Relaxed structures from a DFT study of Al on Ga's site near the interface of pseudomorphic Al0.25Ga0.75N on GaN(0001)

They can include metastable forms and reference structures, such as a clean host or a free molecule. Learned potentials proposed many of the starting structures, and made any amorphous part.

A periodic cell (Al21Ga139N160, charge +2), relaxed in r2SCAN:
320
Lattice="12.7344 0 0 0 11.0283 0 0 0 25.7721" pbc="T T T"
N 0 1.839 0.712
N 3.184 1.837 0.668
N 6.367 1.839 0.713
N 9.552 1.837 0.668
N 1.59 4.594 0.713
N 4.777 4.594 0.713
N 7.957 4.594 0.712
N 11.145 4.594 0.713
N 0.001 7.352 0.668
N 3.184 7.354 0.712
N 6.367 7.352 0.668
N 9.551 7.354 0.713
N 1.593 10.108 0.712
N 4.774 10.108 0.712
N 7.961 10.108 0.713
N 11.141 10.108 0.712
Ga 1.599 0.921 1.335
Ga 4.772 0.921 1.336
Ga 7.966 0.921 1.335
Ga 11.14 0.921 1.336
Ga 0.002 3.675 1.347
Ga 3.185 3.669 1.335
Ga 6.369 3.675 1.346
Ga 9.553 3.67 1.335
Ga 1.589 6.436 1.336
Ga 4.782 6.436 1.335
Ga 7.956 6.435 1.335
Ga 11.15 6.436 1.335
Ga 0.002 9.184 1.335
Ga 3.186 9.189 1.346
Ga 6.369 9.184 1.335
Ga 9.553 9.19 1.347
N 1.592 0.92 3.292
N 4.771 0.92 3.295
N 7.959 0.92 3.293
N 11.14 0.92 3.295
N 3.181 3.673 3.294
N 6.365 3.676 3.3
N 9.549 3.674 3.293
N 12.732 3.675 3.301
N 1.588 6.435 3.295
N 4.774 6.435 3.294
N 7.955 6.435 3.293
N 11.143 6.435 3.294
N 3.181 9.19 3.299
N 6.364 9.189 3.294
N 9.549 9.191 3.301
N 12.732 9.188 3.292
Ga 3.178 1.837 3.937
Ga 6.363 1.837 3.931
Ga 9.547 1.838 3.935
Ga 12.732 1.836 3.934
Ga 1.589 4.596 3.932
Ga 4.77 4.596 3.932
Ga 7.956 4.596 3.931
Ga 11.138 4.596 3.932
Ga 3.179 7.353 3.934
Ga 6.363 7.352 3.935
Ga 9.547 7.351 3.932
Ga 12.731 7.354 3.937
Ga 1.587 10.11 3.931
Ga 4.771 10.109 3.934
Ga 7.954 10.11 3.932
Ga 11.141 10.109 3.934
N 0.002 1.836 5.889
N 3.18 1.836 5.891
N 6.366 1.838 5.885
N 9.55 1.838 5.887
N 1.591 4.596 5.885
N 4.773 4.596 5.886
N 7.959 4.595 5.885
N 11.143 4.596 5.886
N 0 7.356 5.891
N 3.182 7.355 5.889
N 6.366 7.352 5.887
N 9.55 7.352 5.885
N 1.591 10.109 5.882
N 4.772 10.108 5.889
N 7.958 10.109 5.886
N 11.145 10.108 5.889
Ga 1.593 0.914 6.536
Ga 4.777 0.919 6.527
Ga 7.96 0.919 6.527
Ga 11.144 0.919 6.527
Ga 0.002 3.675 6.527
Ga 3.184 3.675 6.527
Ga 6.368 3.676 6.527
Ga 9.553 3.677 6.527
Ga 1.594 6.433 6.528
Ga 4.776 6.434 6.527
Ga 7.961 6.433 6.527
Ga 11.145 6.434 6.527
Ga 0.005 9.193 6.537
Ga 3.18 9.193 6.537
Ga 6.368 9.19 6.527
Ga 9.553 9.19 6.527
N 1.589 0.874 8.493
N 4.773 0.919 8.476
N 7.956 0.92 8.477
N 11.14 0.92 8.476
N 0 3.671 8.479
N 3.178 3.67 8.477
N 6.364 3.678 8.479
N 9.55 3.679 8.477
N 1.59 6.432 8.477
N 4.768 6.437 8.478
N 7.957 6.435 8.477
N 11.145 6.438 8.478
N 0.037 9.214 8.493
N 3.142 9.213 8.495
N 6.36 9.192 8.478
N 9.553 9.192 8.48
Ga 0.002 1.829 9.119
Ga 3.174 1.829 9.117
Ga 6.362 1.837 9.12
Ga 9.548 1.839 9.118
Ga 1.589 4.596 9.121
Ga 4.767 4.596 9.12
Ga 7.956 4.597 9.121
Ga 11.142 4.597 9.12
Ga 0.002 7.362 9.117
Ga 3.175 7.36 9.119
Ga 6.362 7.353 9.119
Ga 9.549 7.352 9.121
Al 1.587 10.11 9.116
Ga 4.763 10.109 9.119
Ga 7.954 10.11 9.12
Ga 11.15 10.11 9.119
N 1.588 10.111 11.017
N -0.001 1.836 11.07
N 3.182 1.838 11.065
N 6.366 1.837 11.07
N 9.549 1.84 11.065
N 1.593 4.597 11.07
N 4.771 4.597 11.07
N 7.96 4.598 11.07
N 11.14 4.598 11.07
N -0.001 7.354 11.065
N 3.182 7.351 11.069
N 6.366 7.353 11.065
N 9.55 7.35 11.07
N 4.776 10.111 11.069
N 7.955 10.111 11.07
N 11.144 10.111 11.07
Ga 1.593 0.911 11.706
Ga 4.774 0.92 11.715
Ga 7.961 0.921 11.716
Ga 11.141 0.92 11.715
Ga 0.001 3.675 11.704
Ga 3.183 3.673 11.716
Ga 6.367 3.677 11.705
Ga 9.552 3.675 11.716
Ga 1.591 6.434 11.715
Ga 4.776 6.435 11.716
Ga 7.958 6.435 11.717
Ga 11.146 6.435 11.716
Ga 0.008 9.193 11.706
Ga 3.176 9.195 11.695
Ga 6.366 9.189 11.715
Ga 9.552 9.191 11.704
N 6.365 3.677 13.647
N 12.733 3.676 13.646
N 3.179 9.193 13.639
N 9.549 9.191 13.646
N 1.621 0.934 13.662
N 4.743 0.937 13.668
N 7.988 0.938 13.67
N 11.11 0.938 13.669
N 3.181 3.641 13.669
N 9.549 3.642 13.67
N 1.559 6.451 13.669
N 4.804 6.452 13.669
N 7.926 6.452 13.67
N 11.172 6.452 13.669
N 0.001 9.157 13.662
N 6.365 9.155 13.669
Al 3.18 1.837 14.275
Ga 6.364 1.839 14.291
Al 9.549 1.839 14.278
Ga 12.733 1.837 14.288
Ga 1.589 4.596 14.291
Ga 4.772 4.596 14.291
Ga 7.956 4.596 14.292
Ga 11.141 4.596 14.291
Ga 3.18 7.355 14.288
Al 6.365 7.353 14.278
Ga 9.548 7.353 14.291
Al 12.733 7.354 14.275
Ga 1.589 10.11 14.29
Ga 4.771 10.109 14.288
Ga 7.957 10.11 14.291
Ga 11.142 10.11 14.288
N 3.182 1.838 16.167
N 9.55 1.839 16.17
N -0.001 1.874 16.242
N 6.366 1.874 16.244
N 1.56 4.578 16.244
N 4.805 4.578 16.244
N 7.927 4.578 16.244
N 11.172 4.578 16.244
N -0.001 7.354 16.167
N 3.183 7.389 16.242
N 6.366 7.353 16.169
N 9.55 7.388 16.244
N 1.621 10.092 16.243
N 4.743 10.092 16.242
N 7.989 10.092 16.244
N 11.111 10.092 16.242
Ga 1.597 0.923 16.85
Ga 4.768 0.923 16.849
Ga 11.136 0.923 16.849
Al -0.001 3.676 16.845
Ga 3.183 3.669 16.849
Al 6.366 3.676 16.846
Ga 1.585 6.438 16.849
Ga 4.78 6.437 16.849
Ga 11.149 6.437 16.849
Ga -0.001 9.184 16.85
Al 3.183 9.191 16.845
Ga 6.366 9.184 16.849
Al 9.55 9.191 16.845
Ga 7.964 0.923 16.85
Ga 9.55 3.669 16.85
Ga 7.952 6.437 16.851
N 6.366 3.676 18.738
N 12.733 3.676 18.737
N 3.182 9.191 18.737
N 9.549 9.191 18.737
N 1.623 0.938 18.806
N 4.741 0.938 18.805
N 7.99 0.938 18.806
N 11.109 0.938 18.806
N 3.182 3.638 18.806
N 9.549 3.639 18.806
N 1.558 6.452 18.805
N 4.806 6.452 18.806
N 7.925 6.452 18.806
N 11.174 6.453 18.806
N 6.365 9.153 18.806
N 12.733 9.153 18.806
Al 3.182 1.838 19.408
Ga 6.365 1.844 19.409
Al 9.549 1.838 19.408
Ga 12.733 1.845 19.409
Ga 1.585 4.592 19.409
Ga 4.779 4.592 19.409
Ga 7.952 4.592 19.41
Ga 11.147 4.592 19.409
Ga 3.182 7.359 19.409
Al 6.365 7.352 19.408
Ga 9.549 7.359 19.409
Al 12.733 7.352 19.408
Ga 1.596 10.106 19.409
Ga 4.768 10.106 19.409
Ga 7.963 10.106 19.409
Ga 11.135 10.106 19.409
N 3.183 1.838 21.3
N 9.55 1.838 21.3
N 0 7.352 21.3
N 6.367 7.352 21.3
N 0 1.875 21.369
N 6.367 1.875 21.369
N 1.559 4.576 21.369
N 4.807 4.576 21.369
N 7.926 4.576 21.37
N 11.175 4.576 21.369
N 3.183 7.39 21.369
N 9.55 7.39 21.369
N 1.624 10.09 21.369
N 4.742 10.09 21.369
N 7.991 10.09 21.369
N 11.11 10.09 21.369
Ga 1.598 0.922 21.969
Ga 4.769 0.922 21.969
Ga 7.965 0.922 21.969
Ga 11.136 0.922 21.969
Al 0 3.676 21.97
Ga 3.184 3.669 21.969
Al 6.367 3.676 21.97
Ga 9.551 3.669 21.969
Ga 1.586 6.436 21.969
Ga 4.782 6.436 21.969
Ga 7.953 6.437 21.969
Ga 11.149 6.436 21.969
Ga 0 9.183 21.969
Al 3.184 9.19 21.97
Ga 6.367 9.183 21.969
Al 9.551 9.19 21.97
N 1.625 0.939 23.93
N 4.739 0.939 23.93
N 7.992 0.939 23.93
N 11.107 0.939 23.93
N 3.182 3.636 23.93
N 9.549 3.636 23.93
N 6.365 3.676 23.867
N 12.733 3.676 23.867
N 1.556 6.453 23.93
N 4.808 6.453 23.93
N 7.923 6.453 23.93
N 11.175 6.453 23.93
N 3.182 9.19 23.867
N 6.365 9.15 23.93
N 9.549 9.19 23.867
N 12.733 9.15 23.93
Al 3.182 1.838 24.536
Ga 6.365 1.841 24.527
Al 9.549 1.838 24.537
Ga 12.732 1.841 24.527
Ga 1.587 4.593 24.527
Ga 4.777 4.593 24.527
Ga 7.954 4.593 24.526
Ga 11.144 4.593 24.527
Ga 3.181 7.356 24.527
Al 6.365 7.352 24.536
Ga 9.549 7.356 24.527
Al 12.732 7.352 24.536
Ga 1.593 10.107 24.526
Ga 4.77 10.107 24.527
Ga 7.96 10.107 24.527
Ga 11.137 10.107 24.527

A periodic cell (Al21Ga139N160), relaxed in HSE06:
320
Lattice="12.7344 0 0 0 11.0283 0 0 0 25.7721" pbc="T T T"
N -0.001 1.84 0.713
N 3.183 1.838 0.668
N 6.366 1.84 0.713
N 9.55 1.838 0.669
N 1.589 4.594 0.714
N 4.776 4.594 0.713
N 7.956 4.594 0.713
N 11.144 4.594 0.713
N -0.001 7.352 0.669
N 3.182 7.354 0.713
N 6.366 7.352 0.669
N 9.55 7.355 0.713
N 1.593 10.108 0.713
N 4.772 10.108 0.713
N 7.96 10.108 0.713
N 11.139 10.108 0.713
Ga 1.595 0.922 1.336
Ga 4.769 0.922 1.337
Ga 7.963 0.922 1.337
Ga 11.137 0.922 1.337
Ga 3.182 3.67 1.337
Ga 6.366 3.676 1.349
Ga 9.55 3.671 1.337
Ga 1.586 6.436 1.338
Ga 4.779 6.436 1.337
Ga 7.953 6.436 1.336
Ga 11.147 6.436 1.337
Ga -0.001 9.185 1.336
Ga 3.182 9.19 1.349
Ga 6.366 9.185 1.337
Ga -0.001 3.676 1.35
Ga 9.55 9.191 1.35
N 1.592 0.92 3.293
N 4.771 0.92 3.296
N 7.96 0.92 3.294
N 11.14 0.92 3.296
N -0.001 3.675 3.303
N 3.182 3.673 3.295
N 6.366 3.676 3.302
N 9.55 3.674 3.294
N 1.589 6.435 3.296
N 4.775 6.435 3.295
N 7.956 6.435 3.294
N 11.144 6.435 3.295
N -0.001 9.188 3.294
N 3.182 9.19 3.302
N 6.365 9.189 3.295
N 9.55 9.191 3.304
Ga 0 1.836 3.934
Ga 3.181 1.837 3.937
Ga 6.366 1.837 3.931
Ga 9.55 1.838 3.934
Ga 1.591 4.596 3.931
Ga 4.773 4.596 3.932
Ga 7.959 4.596 3.931
Ga 11.141 4.596 3.932
Ga -0.001 7.354 3.937
Ga 3.182 7.353 3.934
Ga 6.366 7.352 3.935
Ga 9.55 7.351 3.931
Ga 1.59 10.11 3.93
Ga 4.774 10.109 3.934
Ga 7.957 10.11 3.932
Ga 11.144 10.109 3.934
N 0.002 1.836 5.892
N 3.18 1.836 5.894
N 6.366 1.838 5.888
N 9.55 1.838 5.889
N 1.591 4.596 5.888
N 4.773 4.596 5.889
N 7.958 4.596 5.888
N 11.142 4.596 5.889
N 0 7.356 5.894
N 3.182 7.355 5.892
N 6.366 7.352 5.89
N 9.55 7.352 5.888
N 1.59 10.11 5.884
N 4.772 10.108 5.892
N 7.958 10.109 5.889
N 11.145 10.108 5.892
Ga 1.59 0.913 6.534
Ga 4.775 0.919 6.525
Ga 7.957 0.919 6.524
Ga 11.142 0.919 6.525
Ga 0 3.675 6.525
Ga 3.181 3.676 6.525
Ga 6.366 3.677 6.524
Ga 9.55 3.677 6.524
Ga 1.591 6.433 6.525
Ga 4.773 6.434 6.525
Ga 7.958 6.433 6.524
Ga 11.142 6.434 6.525
Ga 0.004 9.194 6.534
Ga 3.178 9.193 6.533
Ga 6.365 9.191 6.525
Ga 9.551 9.19 6.525
N 1.59 0.873 8.496
N 4.774 0.919 8.479
N 7.957 0.92 8.479
N 11.141 0.919 8.479
N 0.002 3.669 8.482
N 3.179 3.67 8.48
N 6.364 3.678 8.482
N 9.551 3.678 8.48
N 1.591 6.431 8.48
N 4.769 6.437 8.481
N 7.958 6.435 8.48
N 11.147 6.437 8.481
N 0.038 9.213 8.496
N 3.143 9.213 8.498
N 6.361 9.192 8.481
N 9.555 9.191 8.483
Ga 0.004 1.827 9.116
Ga 3.177 1.829 9.113
Ga 6.365 1.838 9.116
Ga 9.55 1.839 9.114
Ga 1.592 4.595 9.117
Ga 4.769 4.596 9.116
Ga 7.959 4.597 9.116
Ga 11.144 4.596 9.116
Ga 0.005 7.361 9.113
Ga 3.177 7.36 9.116
Ga 6.364 7.353 9.114
Ga 9.551 7.351 9.117
Al 1.59 10.11 9.112
Ga 4.765 10.11 9.115
Ga 7.957 10.11 9.116
Ga 11.153 10.11 9.115
N 1.588 10.111 11.02
N -0.001 1.835 11.072
N 3.183 1.838 11.067
N 6.366 1.836 11.073
N 9.549 1.839 11.068
N 1.593 4.596 11.073
N 4.771 4.597 11.073
N 7.96 4.597 11.073
N 11.14 4.597 11.073
N 3.182 7.35 11.072
N 9.55 7.349 11.073
N -0.001 7.353 11.067
N 6.366 7.352 11.068
N 4.776 10.111 11.072
N 7.955 10.111 11.073
N 11.144 10.111 11.072
Ga 1.593 0.912 11.7
Ga 4.773 0.92 11.71
Ga 7.96 0.92 11.71
Ga 11.139 0.92 11.71
Ga -0.001 3.675 11.699
Ga 3.182 3.673 11.71
Ga 6.366 3.677 11.699
Ga 9.55 3.675 11.71
Ga 1.589 6.434 11.71
Ga 4.775 6.435 11.71
Ga 7.956 6.435 11.711
Ga 11.144 6.435 11.71
Ga 0.005 9.192 11.7
Ga 3.176 9.194 11.688
Ga 6.365 9.188 11.71
Ga 9.55 9.191 11.698
N -0.001 3.676 13.647
N 6.366 3.677 13.648
N 3.179 9.192 13.639
N 9.55 9.19 13.647
N 1.621 0.933 13.663
N 4.744 0.936 13.67
N 7.988 0.937 13.671
N 11.111 0.937 13.67
N 3.182 3.641 13.671
N 9.55 3.642 13.671
N 1.561 6.45 13.67
N 4.804 6.451 13.671
N 7.928 6.451 13.672
N 11.172 6.451 13.671
N 0.002 9.157 13.663
N 6.365 9.156 13.671
Ga 0 1.839 14.284
Al 3.182 1.837 14.27
Ga 6.366 1.84 14.287
Al 9.55 1.838 14.274
Ga 1.589 4.594 14.287
Ga 4.775 4.595 14.287
Ga 7.956 4.594 14.288
Ga 11.143 4.595 14.287
Al -0.001 7.354 14.27
Ga 3.182 7.356 14.284
Al 6.366 7.352 14.274
Ga 9.55 7.354 14.287
Ga 1.592 10.108 14.287
Ga 4.771 10.108 14.284
Ga 7.959 10.108 14.287
Ga 11.141 10.108 14.284
N 3.182 1.838 16.167
N 9.55 1.838 16.169
N 0 1.873 16.242
N 6.366 1.873 16.244
N 1.56 4.578 16.244
N 4.804 4.578 16.244
N 7.928 4.578 16.245
N 11.172 4.578 16.244
N -0.001 7.353 16.167
N 3.182 7.388 16.242
N 6.366 7.352 16.169
N 9.55 7.387 16.244
N 1.621 10.092 16.243
N 4.743 10.091 16.242
N 7.988 10.092 16.244
N 11.112 10.091 16.242
Ga 1.598 0.923 16.847
Ga 4.766 0.923 16.846
Ga 7.965 0.923 16.848
Ga 11.135 0.923 16.846
Al -0.001 3.676 16.843
Ga 3.182 3.667 16.847
Al 6.366 3.676 16.844
Ga 9.55 3.668 16.848
Ga 1.583 6.438 16.846
Ga 4.781 6.438 16.847
Ga 7.95 6.438 16.848
Ga 11.149 6.438 16.847
Ga -0.001 9.182 16.847
Al 3.182 9.191 16.843
Ga 6.365 9.182 16.847
Al 9.55 9.191 16.843
N 6.366 3.676 18.736
N 12.733 3.676 18.736
N 3.182 9.19 18.736
N 9.55 9.191 18.736
N 1.623 0.938 18.805
N 4.742 0.938 18.804
N 7.99 0.938 18.805
N 11.109 0.938 18.804
N 3.182 3.639 18.805
N 9.55 3.639 18.805
N 1.558 6.452 18.804
N 4.806 6.452 18.805
N 7.925 6.452 18.805
N 11.174 6.452 18.805
N -0.001 9.153 18.805
N 6.366 9.153 18.805
Ga -0.001 1.846 19.409
Al 3.182 1.838 19.408
Ga 6.366 1.846 19.409
Al 9.55 1.838 19.408
Ga 1.584 4.591 19.409
Ga 4.781 4.591 19.409
Ga 7.951 4.591 19.41
Ga 11.148 4.591 19.409
Al -0.001 7.352 19.408
Ga 3.182 7.36 19.409
Al 6.366 7.352 19.408
Ga 9.55 7.36 19.409
Ga 1.597 10.106 19.409
Ga 4.767 10.105 19.409
Ga 7.964 10.105 19.409
Ga 11.135 10.105 19.409
N 3.183 1.838 21.298
N 9.55 1.838 21.298
N -0.001 7.352 21.298
N 6.366 7.352 21.298
N -0.001 1.875 21.368
N 6.366 1.875 21.368
N 1.558 4.577 21.367
N 4.806 4.577 21.368
N 7.926 4.577 21.368
N 11.174 4.577 21.368
N 3.182 7.39 21.368
N 9.55 7.39 21.368
N 1.623 10.091 21.368
N 4.742 10.091 21.368
N 7.99 10.091 21.368
N 11.109 10.091 21.368
Ga 1.598 0.924 21.971
Ga 4.767 0.923 21.971
Ga 7.965 0.924 21.971
Ga 11.134 0.923 21.971
Al -0.001 3.676 21.973
Ga 3.182 3.668 21.971
Al 6.366 3.676 21.973
Ga 9.55 3.667 21.971
Ga 1.583 6.438 21.971
Ga 4.782 6.438 21.971
Ga 7.95 6.438 21.971
Ga 11.149 6.438 21.971
Ga -0.001 9.182 21.971
Al 3.182 9.19 21.973
Ga 6.366 9.182 21.971
Al 9.55 9.19 21.973
N 1.625 0.939 23.929
N 4.74 0.939 23.929
N 7.992 0.939 23.929
N 11.107 0.939 23.929
N 3.182 3.637 23.929
N 9.55 3.637 23.929
N -0.001 3.676 23.867
N 6.366 3.676 23.867
N 1.556 6.453 23.929
N 4.808 6.453 23.929
N 7.923 6.453 23.929
N 11.176 6.453 23.929
N 3.182 9.19 23.866
N 6.366 9.151 23.929
N 9.549 9.19 23.867
N 12.733 9.151 23.929
Ga -0.001 1.843 24.531
Al 3.183 1.838 24.541
Ga 6.366 1.843 24.531
Al 9.55 1.838 24.541
Ga 1.586 4.593 24.532
Ga 4.778 4.593 24.531
Ga 7.953 4.593 24.531
Ga 11.146 4.593 24.531
Al -0.001 7.352 24.541
Ga 3.182 7.357 24.531
Al 6.366 7.352 24.541
Ga 9.55 7.357 24.531
Ga 1.595 10.107 24.531
Ga 4.77 10.107 24.531
Ga 7.962 10.107 24.532
Ga 11.137 10.107 24.531

A periodic cell (Al21Ga139N160, charge -1, net moment 1 μB), relaxed in HSE06:
320
Lattice="12.7344 0 0 0 11.0283 0 0 0 25.7721" pbc="T T T"
N 3.183 1.839 0.666
N 6.366 1.841 0.711
N 9.55 1.839 0.666
N 12.733 1.841 0.71
N 1.589 4.595 0.711
N 4.776 4.595 0.711
N 7.956 4.595 0.71
N 11.143 4.595 0.711
N -0.001 7.353 0.666
N 3.182 7.355 0.71
N 6.366 7.353 0.666
N 9.55 7.356 0.711
N 1.593 10.109 0.71
N 4.772 10.109 0.71
N 7.96 10.109 0.711
N 11.139 10.109 0.71
Ga 1.595 0.923 1.337
Ga 4.769 0.923 1.338
Ga 7.963 0.923 1.337
Ga 11.137 0.923 1.338
Ga 3.182 3.671 1.337
Ga 6.366 3.677 1.35
Ga 9.55 3.672 1.337
Ga 1.586 6.437 1.338
Ga 4.779 6.437 1.337
Ga 7.953 6.437 1.336
Ga 11.147 6.437 1.337
Ga 3.182 9.191 1.35
Ga 6.366 9.186 1.337
Ga 12.733 9.186 1.336
Ga 12.733 3.677 1.35
Ga 9.55 9.191 1.351
N 1.593 0.921 3.292
N 4.772 0.92 3.294
N 7.96 0.921 3.293
N 11.141 0.92 3.294
N -0.001 3.676 3.302
N 3.183 3.674 3.293
N 6.366 3.677 3.301
N 9.55 3.675 3.292
N 1.589 6.436 3.294
N 4.775 6.435 3.293
N 7.956 6.435 3.292
N 11.144 6.435 3.293
N -0.001 9.189 3.292
N 3.183 9.191 3.3
N 6.365 9.189 3.294
N 9.55 9.191 3.302
Ga 0 1.837 3.935
Ga 3.181 1.838 3.938
Ga 6.366 1.838 3.932
Ga 9.55 1.839 3.935
Ga 1.592 4.596 3.932
Ga 4.773 4.596 3.932
Ga 7.959 4.596 3.932
Ga 11.141 4.596 3.932
Ga -0.001 7.355 3.938
Ga 3.182 7.354 3.935
Ga 6.366 7.353 3.936
Ga 9.55 7.352 3.932
Ga 1.59 10.11 3.931
Ga 4.774 10.11 3.935
Ga 7.957 10.11 3.933
Ga 11.144 10.11 3.935
N 0.001 1.836 5.892
N 3.179 1.837 5.894
N 6.365 1.838 5.888
N 9.55 1.839 5.889
N 1.591 4.596 5.888
N 4.772 4.596 5.889
N 7.958 4.596 5.888
N 11.142 4.596 5.889
N -0.001 7.356 5.894
N 3.182 7.356 5.892
N 6.365 7.353 5.89
N 9.55 7.352 5.888
N 1.59 10.11 5.884
N 4.771 10.109 5.892
N 7.957 10.11 5.889
N 11.145 10.109 5.892
Ga 1.59 0.914 6.535
Ga 4.774 0.919 6.526
Ga 7.957 0.92 6.526
Ga 11.142 0.919 6.526
Ga -0.001 3.675 6.526
Ga 3.181 3.676 6.526
Ga 6.365 3.677 6.525
Ga 9.55 3.678 6.526
Ga 1.591 6.433 6.526
Ga 4.773 6.434 6.526
Ga 7.958 6.434 6.525
Ga 11.142 6.434 6.526
Ga 0.004 9.194 6.535
Ga 3.177 9.194 6.535
Ga 6.365 9.191 6.526
Ga 9.55 9.191 6.526
N 1.591 0.873 8.498
N 4.775 0.919 8.481
N 7.958 0.92 8.481
N 11.142 0.919 8.481
N 0.002 3.67 8.484
N 3.18 3.67 8.482
N 6.365 3.679 8.484
N 9.551 3.679 8.482
N 1.591 6.432 8.481
N 4.769 6.438 8.482
N 7.958 6.435 8.481
N 11.147 6.438 8.482
N 0.039 9.214 8.498
N 3.143 9.213 8.5
N 6.361 9.192 8.482
N 9.556 9.192 8.485
Ga 0.004 1.828 9.117
Ga 3.177 1.829 9.114
Ga 6.365 1.838 9.118
Ga 9.551 1.839 9.115
Ga 1.592 4.595 9.118
Ga 4.769 4.596 9.118
Ga 7.959 4.597 9.118
Ga 11.144 4.596 9.118
Ga 0.005 7.362 9.114
Ga 3.177 7.36 9.117
Ga 6.365 7.353 9.116
Ga 9.552 7.352 9.118
Al 1.59 10.11 9.113
Ga 4.766 10.111 9.117
Ga 7.957 10.111 9.118
Ga 11.153 10.111 9.117
N 1.588 10.111 11.022
N 3.182 1.838 11.07
N 6.366 1.837 11.076
N 9.549 1.839 11.071
N 12.733 1.835 11.076
N 1.593 4.597 11.076
N 4.771 4.597 11.076
N 7.96 4.598 11.076
N 11.14 4.597 11.076
N -0.001 7.353 11.07
N 3.182 7.351 11.075
N 6.365 7.353 11.071
N 9.55 7.35 11.076
N 4.776 10.112 11.075
N 7.955 10.111 11.076
N 11.144 10.112 11.075
Ga 1.592 0.913 11.701
Ga 4.772 0.921 11.711
Ga 7.96 0.921 11.712
Ga 11.139 0.921 11.711
Ga -0.001 3.676 11.7
Ga 3.182 3.673 11.712
Ga 6.365 3.678 11.701
Ga 9.55 3.675 11.712
Ga 1.588 6.434 11.711
Ga 4.775 6.436 11.711
Ga 7.955 6.436 11.713
Ga 11.144 6.436 11.711
Ga 0.005 9.193 11.701
Ga 3.175 9.195 11.689
Ga 6.365 9.189 11.711
Ga 9.55 9.191 11.7
N 3.179 9.193 13.642
N 1.621 0.934 13.667
N 4.744 0.937 13.674
N 7.988 0.937 13.675
N 11.111 0.937 13.674
N 3.182 3.641 13.675
N 9.55 3.642 13.675
N -0.001 3.676 13.651
N 6.366 3.677 13.651
N 1.561 6.451 13.674
N 4.804 6.452 13.675
N 7.928 6.452 13.675
N 11.172 6.452 13.674
N 0.002 9.158 13.667
N 6.366 9.156 13.675
N 9.55 9.191 13.65
Ga 0 1.839 14.285
Al 3.181 1.838 14.272
Ga 6.366 1.841 14.288
Al 9.55 1.839 14.275
Ga 1.589 4.595 14.288
Ga 4.775 4.595 14.288
Ga 7.956 4.595 14.289
Ga 11.144 4.595 14.288
Al 0 7.355 14.272
Ga 3.182 7.357 14.285
Al 6.366 7.353 14.275
Ga 9.55 7.355 14.288
Ga 1.592 10.109 14.288
Ga 4.771 10.109 14.285
Ga 7.96 10.109 14.288
Ga 11.142 10.109 14.285
N 3.181 1.839 16.169
N 9.55 1.839 16.171
N -0.001 1.874 16.245
N 6.366 1.874 16.247
N 1.56 4.579 16.247
N 4.804 4.579 16.247
N 7.927 4.579 16.247
N 11.172 4.579 16.247
N -0.001 7.354 16.169
N 3.182 7.389 16.245
N 6.366 7.353 16.171
N 9.55 7.388 16.247
N 1.621 10.093 16.246
N 4.743 10.092 16.245
N 7.988 10.093 16.247
N 11.111 10.092 16.245
Ga 1.598 0.924 16.847
Ga 4.766 0.924 16.846
Ga 7.965 0.924 16.848
Ga 11.135 0.924 16.846
Al -0.001 3.677 16.843
Ga 3.182 3.668 16.847
Al 6.366 3.677 16.844
Ga 9.55 3.669 16.848
Ga 1.583 6.439 16.846
Ga 4.781 6.439 16.847
Ga 7.95 6.438 16.848
Ga 11.149 6.439 16.847
Al 3.182 9.191 16.844
Ga 6.365 9.183 16.847
Al 9.55 9.191 16.843
Ga 12.733 9.183 16.847
N -0.001 3.677 18.736
N 6.366 3.677 18.737
N 3.182 9.191 18.737
N 9.55 9.191 18.737
N 1.623 0.939 18.806
N 4.741 0.939 18.805
N 7.99 0.939 18.806
N 11.109 0.939 18.805
N 3.182 3.639 18.806
N 9.55 3.64 18.806
N 1.558 6.453 18.805
N 4.806 6.453 18.806
N 7.925 6.453 18.806
N 11.174 6.453 18.806
N -0.001 9.154 18.806
N 6.366 9.154 18.806
Ga -0.001 1.847 19.409
Al 3.183 1.839 19.408
Ga 6.366 1.847 19.409
Al 9.55 1.839 19.408
Ga 1.584 4.592 19.408
Ga 4.781 4.592 19.409
Ga 7.951 4.592 19.409
Ga 11.148 4.592 19.409
Al -0.001 7.353 19.408
Ga 3.182 7.361 19.409
Al 6.366 7.353 19.408
Ga 9.55 7.361 19.409
Ga 1.597 10.107 19.409
Ga 4.767 10.107 19.409
Ga 7.965 10.106 19.409
Ga 11.135 10.107 19.409
N 3.182 1.839 21.297
N 9.55 1.839 21.297
N -0.001 7.353 21.297
N 6.366 7.353 21.297
N -0.001 1.877 21.367
N 6.366 1.877 21.367
N 1.558 4.577 21.367
N 4.806 4.578 21.367
N 7.925 4.577 21.367
N 11.174 4.578 21.367
N 3.182 7.391 21.367
N 9.55 7.391 21.367
N 1.623 10.092 21.367
N 4.742 10.092 21.367
N 7.99 10.092 21.367
N 11.109 10.092 21.367
Ga 1.598 0.925 21.971
Ga 4.766 0.924 21.971
Ga 7.965 0.925 21.971
Ga 11.134 0.924 21.971
Al -0.001 3.677 21.972
Ga 3.182 3.668 21.971
Al 6.366 3.677 21.972
Ga 9.55 3.668 21.971
Ga 1.583 6.439 21.971
Ga 4.782 6.439 21.971
Ga 7.95 6.439 21.971
Ga 11.149 6.439 21.971
Al 3.182 9.191 21.972
Ga 6.366 9.183 21.971
Al 9.549 9.191 21.972
Ga 12.733 9.182 21.971
N 1.625 0.94 23.927
N 4.74 0.94 23.927
N 7.992 0.94 23.927
N 11.107 0.94 23.927
N 3.182 3.637 23.927
N 9.55 3.637 23.927
N -0.001 3.677 23.864
N 6.366 3.677 23.864
N 1.556 6.454 23.927
N 4.809 6.454 23.927
N 7.923 6.454 23.927
N 11.176 6.454 23.927
N -0.001 9.152 23.927
N 3.182 9.191 23.864
N 6.366 9.152 23.927
N 9.55 9.191 23.864
Ga -0.001 1.844 24.531
Al 3.183 1.839 24.54
Ga 6.366 1.844 24.531
Al 9.55 1.839 24.54
Ga 1.586 4.594 24.532
Ga 4.779 4.594 24.531
Ga 7.953 4.594 24.531
Ga 11.146 4.594 24.531
Al -0.001 7.353 24.54
Ga 3.182 7.358 24.531
Al 6.366 7.353 24.54
Ga 9.55 7.359 24.531
Ga 1.595 10.108 24.531
Ga 4.77 10.108 24.531
Ga 7.962 10.108 24.531
Ga 11.137 10.108 24.531
